With r²SCAN-D4//ωB97X-D3(BJ), we obtain for the ligand-exchange pathway from Si(CH2CH3)(CH3)3 + Zn(C2H5)2 to Si(CH2CH3)2(CH3)2 + Zn(C2H5)(CH3) in the gas phase (remark: not checked against measurements) an enthalpy of reaction at 298 K of -8.5 kJ mol⁻¹.
With PW6B95-D3(BJ)//ωB97X-D3(BJ), we obtain for the ligand-exchange pathway from ReCl5 + SiH2I2 to ReCl4I + SiH2ClI in the gas phase (remark: not checked against measurements; strong spin-orbit coupling is left out) an enthalpy of reaction at 298 K of -31.3 kJ mol⁻¹.
Calculations on the gas-phase oxygen transfer WCp2 + N2O → WOCp2 + N2 with PW6B95-D3(BJ)//ωB97X-D3(BJ) (remark: the same calculation in ωB97M-V missed its lab check on transition metals' reaction enthalpies; strong spin-orbit coupling is left out) yield an enthalpy of reaction at 298 K of -408.7 kJ mol⁻¹.
With PW6B95-D3(BJ)//ωB97X-D3(BJ), we obtain for the gas-phase protolysis TaH3Cp2 + HCOOH → TaH2(HCOO)Cp2 + H2 (remark: the same calculation in ωB97M-V missed its lab check on transition metals' reaction enthalpies) an enthalpy of reaction at 298 K of -57.7 kJ mol⁻¹.
With PBE0-D3(BJ)//ωB97X-D3(BJ), we obtain for the gas-phase abstraction TaH3Cp2 + Br → TaH2Cp2 + HBr (remark: the same calculation in ωB97M-V missed its lab check on transition metals' reaction enthalpies; strong spin-orbit coupling is left out) an enthalpy of reaction at 298 K of -102.2 kJ mol⁻¹.
With PBE0-D3(BJ)//ωB97X-D3(BJ), we obtain for the gas-phase silylation MoHCp(CO)3 + Si2H6 → Mo(SiH3)Cp(CO)3 + SiH4 (remark: not checked against measurements) an enthalpy of reaction at 298 K of -39.5 kJ mol⁻¹.
With CCSD(T)//ωB97X-D3(BJ), we obtain for the protonolysis reaction ZrF4 + (CH3)3CNH2 → Zr((CH3)3CNH)F3 + HF in the gas phase (remark: the same calculation in ωB97M-V missed its lab check on transition metals' reaction enthalpies) an enthalpy of reaction at 298 K of 88.7 kJ mol⁻¹.
Calculations on the gas-phase abstraction Ti(CH3)2Cp2 + NH2 → Ti(CH2)(CH3)Cp2 + NH3 with r²SCAN-D4//ωB97X-D3(BJ) (remark: the same calculation in ωB97M-V missed its lab check on transition metals' reaction enthalpies) yield an enthalpy of reaction at 298 K of -45.1 kJ mol⁻¹.
With ωB97M-V//ωB97X-D3(BJ), we obtain for the gas-phase reaction CuI + (CH3)3CNH2 → Cu((CH3)3CNH) + HI (remark: this method missed its lab check on transition metals' reaction enthalpies) an enthalpy of reaction at 298 K of 181.7 kJ mol⁻¹, a Gibbs free energy of the products relative to the reactants at 100 °C and 1 bar of 182.7 kJ mol⁻¹, a Gibbs free energy of the products relative to the reactants at 200 °C and 1 bar of 183.2 kJ mol⁻¹, a Gibbs free energy of the products relative to the reactants at 300 °C and 1 bar of 183.6 kJ mol⁻¹ and a Gibbs free energy of the products relative to the reactants at 400 °C and 1 bar of 184.0 kJ mol⁻¹.
Calculations on the abstraction reaction H + Ta(N(CH3)2)5 → Ta(CH3NCH2)(N(CH3)2)4 + H2 (gas phase) with r²SCAN-D4//ωB97X-D3(BJ) (remark: the same calculation in ωB97M-V missed its lab check on transition metals' reaction enthalpies) yield an enthalpy of reaction at 298 K of -84.2 kJ mol⁻¹.
With PBE0-D3(BJ)//ωB97X-D3(BJ), we obtain for the gas-phase insertion reaction of SiHCl with Sn(CH3)4 giving Sn(SiHClCH3)(CH3)3 an enthalpy of reaction at 298 K of -248.4 kJ mol⁻¹.
Calculations on the ligand-exchange pathway from CoCl2 + Zn(C2H5)2 to Co(C2H5)Cl + Zn(C2H5)Cl in the gas phase with ωB97M-V//ωB97X-D3(BJ) (remark: not checked against measurements) yield an enthalpy of reaction at 298 K of 6.3 kJ mol⁻¹, a Gibbs free energy of the products relative to the reactants at 100 °C and 1 bar of -0.7 kJ mol⁻¹, a Gibbs free energy of the products relative to the reactants at 200 °C and 1 bar of -2.9 kJ mol⁻¹, a Gibbs free energy of the products relative to the reactants at 300 °C and 1 bar of -5.2 kJ mol⁻¹ and a Gibbs free energy of the products relative to the reactants at 400 °C and 1 bar of -7.4 kJ mol⁻¹.
With ωB97M-V//ωB97X-D3(BJ), we obtain for the gas-phase silylation RuF5 + SiHCl3 → Ru(SiCl3)F4 + HF (remark: not checked against measurements; a species has a lower, rearranged form) an enthalpy of reaction at 298 K of -161.3 kJ mol⁻¹, a Gibbs free energy of the products relative to the reactants at 100 °C and 1 bar of -153.3 kJ mol⁻¹, a Gibbs free energy of the products relative to the reactants at 200 °C and 1 bar of -150.3 kJ mol⁻¹, a Gibbs free energy of the products relative to the reactants at 300 °C and 1 bar of -147.2 kJ mol⁻¹ and a Gibbs free energy of the products relative to the reactants at 400 °C and 1 bar of -144.2 kJ mol⁻¹.
Calculations on the gas-phase ligand exchange MoO(CH3)3Cl + Al(CH3)3 → MoO(CH3)4 + Al(CH3)2Cl with PW6B95-D3(BJ)//ωB97X-D3(BJ) (remark: not checked against measurements) yield an enthalpy of reaction at 298 K of 5.3 kJ mol⁻¹.
Calculations on the ligand-exchange pathway from GeCl4 + BBr3 to GeBrCl3 + BBr2Cl in the gas phase with CCSD(T)//ωB97X-D3(BJ) (remark: not checked against measurements) yield an enthalpy of reaction at 298 K of -15.2 kJ mol⁻¹.
Calculations on the gas-phase reaction WF6 + Si(NH2)(OSiH3)3 → W(NH2)F5 + SiF(OSiH3)3 (second reactant: a molecular model of an amino group on oxide; surface modeled: silicon oxynitride) with ωB97M-V//ωB97X-D3(BJ) (remark: not checked against measurements) yield an enthalpy of reaction at 298 K of -34.8 kJ mol⁻¹, a Gibbs free energy of the products relative to the reactants at 100 °C and 1 bar of -36.1 kJ mol⁻¹, a Gibbs free energy of the products relative to the reactants at 200 °C and 1 bar of -36.3 kJ mol⁻¹, a Gibbs free energy of the products relative to the reactants at 300 °C and 1 bar of -36.3 kJ mol⁻¹ and a Gibbs free energy of the products relative to the reactants at 400 °C and 1 bar of -36.4 kJ mol⁻¹.
With PBE0-D3(BJ)//ωB97X-D3(BJ), we obtain for VCl4 + N2H4 → V(NH2NH)Cl3 + HCl (gas-phase protonolysis) (remark: the same calculation in ωB97M-V missed its lab check on transition metals' reaction enthalpies) an enthalpy of reaction at 298 K of -26.8 kJ mol⁻¹.
With r²SCAN-D4//ωB97X-D3(BJ), we obtain for the gas-phase insertion Pt(MeCp)(CH3)3 + SiF2 → Pt(SiF2CH3)(MeCp)(CH3)2 (remark: the same calculation in ωB97M-V missed its lab check on transition metals' reaction enthalpies) an enthalpy of reaction at 298 K of -304.3 kJ mol⁻¹.
Calculations on the ligand-exchange pathway from RuOF4 + SiCl4 to RuOClF3 + SiCl3F in the gas phase with ωB97M-V//ωB97X-D3(BJ) (remark: not checked against measurements) yield an enthalpy of reaction at 298 K of -88.6 kJ mol⁻¹, a Gibbs free energy of the products relative to the reactants at 100 °C and 1 bar of -96.9 kJ mol⁻¹, a Gibbs free energy of the products relative to the reactants at 200 °C and 1 bar of -99.1 kJ mol⁻¹, a Gibbs free energy of the products relative to the reactants at 300 °C and 1 bar of -101.3 kJ mol⁻¹ and a Gibbs free energy of the products relative to the reactants at 400 °C and 1 bar of -103.5 kJ mol⁻¹.
With PBE0-D3(BJ)//ωB97X-D3(BJ), we obtain for the gas-phase protolysis Hf(N(CH3)2)3Cp + HI → Hf(N(CH3)2)2CpI + HN(CH3)2 (remark: the same calculation in ωB97M-V missed its lab check on transition metals' reaction enthalpies) an enthalpy of reaction at 298 K of -114.8 kJ mol⁻¹.
With r²SCAN-D4//ωB97X-D3(BJ), we obtain for the ligand-exchange pathway from CuI + AlH(CH3)2 to CuH + Al(CH3)2I in the gas phase (remark: not checked against measurements) an enthalpy of reaction at 298 K of -8.9 kJ mol⁻¹.
Calculations on the gas-phase addition MoOCl3 + HI → Mo(OH)Cl3I with CCSD(T)//ωB97X-D3(BJ) (remark: not checked against measurements) yield an enthalpy of reaction at 298 K of 9.1 kJ mol⁻¹.
With PBE0-D3(BJ)//ωB97X-D3(BJ), we obtain for the protonolysis reaction Ga(CH3)3 + HN(CH3)2 → Ga(N(CH3)2)(CH3)2 + CH4 in the gas phase an enthalpy of reaction at 298 K of -66.9 kJ mol⁻¹.
With PBE0-D3(BJ)//ωB97X-D3(BJ), we obtain for the gas-phase abstraction NbH3Cp2 + O → NbH2Cp2 + OH (remark: the same calculation in ωB97M-V missed its lab check on transition metals' reaction enthalpies) an enthalpy of reaction at 298 K of -176.0 kJ mol⁻¹.
With PW6B95-D3(BJ)//ωB97X-D3(BJ), we obtain for the gas-phase protolysis Pt(MeCp)(CH3)3 + CH3CH2OH → Pt(CH3CH2O)(MeCp)(CH3)2 + CH4 (remark: the same calculation in ωB97M-V missed its lab check on transition metals' reaction enthalpies) an enthalpy of reaction at 298 K of 15.8 kJ mol⁻¹.
With r²SCAN-D4//ωB97X-D3(BJ), we obtain for Rh(CH3O)F5 + CH3OH → Rh(CH3O)2F4 + HF (gas-phase protonolysis) (remark: the same calculation in ωB97M-V missed its lab check on transition metals' reaction enthalpies; spin-contaminated; a ground state's spin is unsure) an enthalpy of reaction at 298 K of -119.8 kJ mol⁻¹.
With r²SCAN-D4//ωB97X-D3(BJ), we obtain for SiH(CH3)(OCH3)2 + CH3OH → SiH(OCH3)3 + CH4 (gas-phase protonolysis) an enthalpy of reaction at 298 K of -117.5 kJ mol⁻¹.
With ωB97M-V//ωB97X-D3(BJ), we obtain for the gas-phase protolysis Pt(MeCp)(CH3)3 + CH3CH2OH → Pt(CH3CH2O)(CH3)3 + MeCpH (MeCpH: 1-methylcyclopentadiene) (remark: this method missed its lab check on transition metals' reaction enthalpies) an enthalpy of reaction at 298 K of 150.4 kJ mol⁻¹, a Gibbs free energy of the products relative to the reactants at 100 °C and 1 bar of 140.3 kJ mol⁻¹, a Gibbs free energy of the products relative to the reactants at 200 °C and 1 bar of 137.8 kJ mol⁻¹, a Gibbs free energy of the products relative to the reactants at 300 °C and 1 bar of 135.2 kJ mol⁻¹ and a Gibbs free energy of the products relative to the reactants at 400 °C and 1 bar of 132.7 kJ mol⁻¹.
With CCSD(T)//ωB97X-D3(BJ), we obtain for the gas-phase addition WOCl4 + HBr → W(OH)BrCl4 (remark: not checked against measurements) an enthalpy of reaction at 298 K of 48.5 kJ mol⁻¹.
With PW6B95-D3(BJ)//ωB97X-D3(BJ), we obtain for InF3 + CH3SH → In(CH3S)F2 + HF (gas-phase protonolysis) an enthalpy of reaction at 298 K of -49.1 kJ mol⁻¹.
With PBE0-D3(BJ)//ωB97X-D3(BJ), we obtain for ZrF4 + H2O2 → Zr(OOH)F3 + HF (gas-phase protonolysis) (remark: the same calculation in ωB97M-V missed its lab check on transition metals' reaction enthalpies) an enthalpy of reaction at 298 K of 29.8 kJ mol⁻¹.
Calculations on the gas-phase abstraction by OH from the iridium dicarbonyl Ir(EtCp)(CO)2, yielding Ir(cyclo[C(CH2CH2)CHCHCHCH])(CO)2 and H2O with PW6B95-D3(BJ)//ωB97X-D3(BJ) (remark: the same calculation in ωB97M-V missed its lab check on transition metals' reaction enthalpies) yield an enthalpy of reaction at 298 K of -65.2 kJ mol⁻¹.